{"formula": "CuGaIBr3", "sg": "#1", "xc": "r²SCAN+rVV10", "hole mass (at 16° from [1−10]) [m_e]": 2.0, "hole mass (at 23° from c) [m_e]": 4.9, "hole mass (at 18° from [110]) [m_e]": 14}
{"formula": "Pb2Cu3B4O11", "sg": "P2/c", "xc": "r2SCAN", "hole mass (along b) [m_e]": 7.2, "hole mass (at 5° from the normal to the ab plane) [m_e]": 33}
{"formula": "Ag2In2SeS3", "sg": "#5", "xc": "r²SCAN+rVV10", "hole mass (at 22° from the normal to the bc plane) [m_e]": 0.39, "hole mass (along b) [m_e]": 1.0, "hole mass (at 22° from c) [m_e]": 1.1}
{"formula": "Tl2ZrI4Br2", "sg": "#12", "xc": "r²SCAN+rVV10", "hole mass (along b) [m_e]": 0.52, "hole mass (along c) [m_e]": 1.0, "hole mass (normal to the bc plane) [m_e]": 8.5}
{"formula": "NaC3O3", "sg": "Fddd", "xc": "r2SCAN", "hole mass (along a) [m_e]": 2.0, "hole mass (along c) [m_e]": 2.1, "hole mass (along b) [m_e]": 2.3}
{"formula": "RbGa3(SeO3)2F6", "sg": "#186", "xc": "r2SCAN", "hole mass (in the ab plane) [m_e]": 10}
{"formula": "palladium(IV) chloride", "sg": "#15", "xc": "r²SCAN+rVV10", "hole mass (at 6° from c) [m_e]": 1.8, "hole mass (along b) [m_e]": 2.2, "hole mass (at 6° from the normal to the bc plane) [m_e]": 10}
{"formula": "Cs3IF2", "sg": "Immm", "xc": "r²SCAN+rVV10", "hole mass (along a) [m_e]": 1.1, "hole mass (along b) [m_e]": 2.8}
{"formula": "C14H11NO4", "sg": "#15", "xc": "r²SCAN+rVV10", "hole mass (at 8° from c) [m_e]": 1.6, "hole mass (at 8° from the normal to the bc plane) [m_e]": 11, "hole mass (along b) [m_e]": 24}
{"formula": "PuSbO4(OH)2", "sg": "P-1", "xc": "r2SCAN", "hole mass (at 5° from a) [m_e]": 1.8, "hole mass (at 4° from c) [m_e]": 2.2}
{"formula": "Gd2TeO6", "sg": "#19", "xc": "r2SCAN", "hole mass (along c) [m_e]": 13, "hole mass (along a) [m_e]": 20, "hole mass (along b) [m_e]": 20}
{"formula": "MnFeCl6", "sg": "#12", "xc": "r²SCAN+U+rVV10", "hole mass (along [101]) [m_e]": 0.67, "hole mass (along [10−1]) [m_e]": 2.1}
{"formula": "Ag2ZnFeF7", "sg": "Imma", "xc": "r²SCAN+U", "hole mass (along c) [m_e]": 23, "hole mass (along a) [m_e]": 26, "hole mass (along b) [m_e]": 26}
{"formula": "Bi5Al3Br12", "sg": "#167", "xc": "r²SCAN+rVV10", "hole mass (in the ab plane) [m_e]": 6.9, "hole mass (along c) [m_e]": 4.0}
{"formula": "Li2WBr6", "sg": "#148", "xc": "r²SCAN+U+rVV10", "hole mass (in the ab plane) [m_e]": 1.7, "hole mass (along c) [m_e]": 3.4}
{"formula": "SrCu2F8", "sg": "#12", "xc": "r²SCAN+rVV10", "hole mass (along c) [m_e]": 1.2}
{"formula": "CaHfV2O8", "sg": "#119", "xc": "r2SCAN", "hole mass (in the ab plane) [m_e]": 3.9, "hole mass (along c) [m_e]": 8.0}
{"formula": "KYCrCl6", "sg": "C2/c", "xc": "r²SCAN+U+rVV10", "hole mass (at 16° from a) [m_e]": 45}
{"formula": "WO(PO4)", "sg": "Fddd", "xc": "r²SCAN+U", "hole mass (along a) [m_e]": 1.6, "hole mass (along b) [m_e]": 3.8, "hole mass (along c) [m_e]": 4.0}
{"formula": "Rb3PmAc2Se6", "sg": "#12", "xc": "r²SCAN+rVV10", "hole mass (along b) [m_e]": 0.87, "hole mass (along a) [m_e]": 0.87, "hole mass (normal to the ab plane) [m_e]": 3.2}
{"formula": "RaCl4", "sg": "#12", "xc": "r²SCAN+rVV10", "hole mass (at 5° from c) [m_e]": 0.84, "hole mass (at 5° from the normal to the bc plane) [m_e]": 5.0, "hole mass (along b) [m_e]": 5.8}
{"formula": "AgUNbO6", "sg": "P-31c", "xc": "r2SCAN", "hole mass (in the ab plane) [m_e]": 2.3, "hole mass (along c) [m_e]": 3.1}
{"formula": "AgPb4O4Cl", "sg": "#85", "xc": "r²SCAN+rVV10", "hole mass (in the ab plane) [m_e]": 2.1, "hole mass (along c) [m_e]": 0.40}
{"formula": "C3H13Cl2N3OPt", "sg": "#2", "xc": "r²SCAN+rVV10", "hole mass (along b) [m_e]": 0.40}